{"formula": "MnMo2B2", "sg": "P4/mbm", "case": "(100)-oriented surface", "xc": "r2SCAN", "specific surface energy [J/m^2]": 3.18}
{"formula": "B2 CoFe", "case": "(210)-oriented surface", "xc": "r2SCAN", "specific surface energy [J/m^2]": 2.94}